Crystal; Case; Functional; Remark; Result
homogeneous gas reaction in which MoO(CH₃)₂Cl₂ and Al(CH₃)₃ swap ligands to yield MoO(CH₃)₃Cl and Al(CH₃)₂Cl; -; transition-state theory with Eckart tunneling on ωB97M-V//ωB97X-D3(BJ) (ωB97X-V for some structures); "not checked against measurements; overstated, as the saddle lies below the reactants"; "log10(k∞/k_coll) at 100 °C -3.6; log10(k∞/k_coll) at 200 °C -4.2; log10(k∞/k_coll) at 300 °C -4.6; log10(k∞/k_coll) at 400 °C -4.9"
the gas-phase abstraction Rh(EtCp)(cod) + CH3 → Rh(cyclo[C(CH2CH2)CHCHCHCH])(cod) + CH4; cod: 1,5-cyclooctadiene; transition-state theory with Eckart tunneling on ωB97M-V//ωB97X-D3(BJ); not checked against measurements; "log10(k∞/k_coll) at 100 °C -11.1; log10(k∞/k_coll) at 200 °C -9.9; log10(k∞/k_coll) at 300 °C -9.0; log10(k∞/k_coll) at 400 °C -8.4"
oxidative addition reaction Rh(Me-amd)(CO)₂(g) + CH₃OH(g) → RhH(Me-amd)(CH₃O)(CO)₂(g); Me-amd: N,N'-dimethylacetamidinate; transition-state theory with Eckart tunneling on ωB97M-V//ωB97X-D3(BJ); "this method missed its lab check on rates; may be far slower at low pressure"; "log10(k∞/k_coll) at 100 °C -29.8; log10(k∞/k_coll) at 200 °C -24.7; log10(k∞/k_coll) at 300 °C -21.4; log10(k∞/k_coll) at 400 °C -19.0"
Al(CH₂)(CH₃)Cl + NH₃ abstraction channel of the gas-phase Al(CH₃)₂Cl + NH₂ reaction; -; transition-state theory with Eckart tunneling on ωB97M-V//ωB97X-D3(BJ); overstated, as the saddle lies below the reactants; "log10(k∞/k_coll) at 100 °C -0.8; log10(k∞/k_coll) at 200 °C -1.5; log10(k∞/k_coll) at 300 °C -1.9; log10(k∞/k_coll) at 400 °C -2.2"
the gas-phase protolysis HfI4 + (CH3)3CNH2 → Hf((CH3)3CNH)I3 + HI; -; transition-state theory with Eckart tunneling on ωB97M-V//ωB97X-D3(BJ); this method missed its lab check on rates; "log10(k∞/k_coll) at 100 °C -12.5; log10(k∞/k_coll) at 200 °C -11.1; log10(k∞/k_coll) at 300 °C -10.1; log10(k∞/k_coll) at 400 °C -9.4"
gas-phase ligand exchange Rh(acac)(cod) + AlI3 → Rh(cod)I + Al(acac)I2; acac: acetylacetonate, cod: 1,5-cyclooctadiene; transition-state theory with Eckart tunneling on ωB97M-V//ωB97X-D3(BJ); "not checked against measurements; a far lower saddle may exist; overstated, as the saddle lies below the reactants; another path may be far faster"; "log10(k∞/k_coll) at 100 °C -0.4; log10(k∞/k_coll) at 200 °C -1.7; log10(k∞/k_coll) at 300 °C -2.6; log10(k∞/k_coll) at 400 °C -3.2"
the gas-phase protolysis SiH2(CH3)(N(CH3)2) + H2 → SiH3N(CH3)2 + CH4; -; transition-state theory with Eckart tunneling on ωB97M-V//ωB97X-D3(BJ); this method missed its lab check on rates; "log10(k∞/k_coll) at 100 °C -41.2; log10(k∞/k_coll) at 200 °C -33.5; log10(k∞/k_coll) at 300 °C -28.4; log10(k∞/k_coll) at 400 °C -24.8"
ScBr₂ + GeH₃Br abstraction channel of the gas-phase ScBr₃ + GeH₃ reaction; -; transition-state theory with Eckart tunneling on ωB97M-V//ωB97X-D3(BJ); "not checked against measurements; in ωB97M-V at 300 °C it's limited by the products' separation, so only an upper bound; a lower saddle may exist; overstated, as the saddle lies below the reactants"; "log10(k∞/k_coll) at 100 °C -8.8; log10(k∞/k_coll) at 200 °C -7.0; log10(k∞/k_coll) at 300 °C -5.8; log10(k∞/k_coll) at 400 °C -4.9"
gas-phase protolysis Ru(dmpd)2 + CH3OH → Ru(CH3O)(dmpd) + Hdmpd; Hdmpd: 2,4-dimethyl-1,3-pentadiene, dmpd: 2,4-dimethylpentadienyl; transition-state theory with Eckart tunneling on ωB97M-V//ωB97X-D3(BJ); this method missed its lab check on rates; "log10(k∞/k_coll) at 100 °C -16.3; log10(k∞/k_coll) at 200 °C -13.6; log10(k∞/k_coll) at 300 °C -12.2; log10(k∞/k_coll) at 400 °C -11.1"
gas-phase protolysis Sc(Me-amd)Cp2 + CH3OH → Sc(Me-amd)(CH3O)Cp + CpH; Me-amd: N,N'-dimethylacetamidinate; transition-state theory with Eckart tunneling on ωB97M-V//ωB97X-D3(BJ); this method missed its lab check on rates; "log10(k∞/k_coll) at 100 °C -11.9; log10(k∞/k_coll) at 200 °C -10.7; log10(k∞/k_coll) at 300 °C -9.9; log10(k∞/k_coll) at 400 °C -9.3"
gas-phase protolysis MoH2(EtCp)2 + HI → MoH2(EtCp)I + EtCpH; EtCpH: 1-ethylcyclopentadiene; transition-state theory with Eckart tunneling on ωB97M-V//ωB97X-D3(BJ); this method missed its lab check on rates; "log10(k∞/k_coll) at 100 °C -29.9; log10(k∞/k_coll) at 200 °C -24.5; log10(k∞/k_coll) at 300 °C -21.0; log10(k∞/k_coll) at 400 °C -18.5"
gas-phase abstraction Cu(P(CH3)3)Cp + NH2 → Cu(P(CH2)(CH3)2)Cp + NH3; -; transition-state theory with Eckart tunneling on ωB97M-V//ωB97X-D3(BJ); "not checked against measurements; overstated, as the saddle lies below the reactants"; "log10(k∞/k_coll) at 100 °C -4.4; log10(k∞/k_coll) at 200 °C -4.4; log10(k∞/k_coll) at 300 °C -4.5; log10(k∞/k_coll) at 400 °C -4.5"
Ta(CH₃)₃Cl₂ + CH₃SH → Ta(CH₃S)(CH₃)₃Cl + HCl (gas-phase protonolysis); -; transition-state theory with Eckart tunneling on ωB97M-V//ωB97X-D3(BJ); this method missed its lab check on rates; "log10(k∞/k_coll) at 100 °C -16.3; log10(k∞/k_coll) at 200 °C -13.8; log10(k∞/k_coll) at 300 °C -12.2; log10(k∞/k_coll) at 400 °C -11.1"
the gas-phase oxidative addition IrCl3 + CH3CH2I → Ir(C2H5)Cl3I; -; transition-state theory with Eckart tunneling on ωB97M-V//ωB97X-D3(BJ); "this method missed its lab check on rates; part of the path wasn't followed, so the barrier may be higher; needs a change of spin, so may be far slower; another path, which needs no crossing of spins, may set the rate; overstated, as the saddle lies below the reactants; may be far slower at low pressure; strong spin-orbit coupling is left out; backside and radical paths weren't searched"; "log10(k∞/k_coll) at 100 °C on the singlet surface -5.4; log10(k∞/k_coll) at 200 °C on the singlet surface -5.6; log10(k∞/k_coll) at 300 °C on the singlet surface -5.8; log10(k∞/k_coll) at 400 °C on the singlet surface -5.9"
Ta(CH₃O)₂(OH)₃ + H₂O → Ta(CH₃O)(OH)₄ + CH₃OH (gas-phase protonolysis); -; transition-state theory with Eckart tunneling on ωB97M-V//ωB97X-D3(BJ); "this method missed its lab check on rates; overstated, as the saddle lies below the reactants"; "log10(k∞/k_coll) at 100 °C -4.0; log10(k∞/k_coll) at 200 °C -4.1; log10(k∞/k_coll) at 300 °C -4.2; log10(k∞/k_coll) at 400 °C -4.2"
bimolecular oxidative-addition reaction between Ru(CH₂CHCH₂)₂(g) and H₂O(g) producing RuH(CH₂CHCH₂)₂(OH)(g); -; transition-state theory with Eckart tunneling on ωB97M-V//ωB97X-D3(BJ); "this method missed its lab check on rates; may be far slower at low pressure"; "log10(k∞/k_coll) at 100 °C -10.0; log10(k∞/k_coll) at 200 °C -8.9; log10(k∞/k_coll) at 300 °C -8.2; log10(k∞/k_coll) at 400 °C -7.6"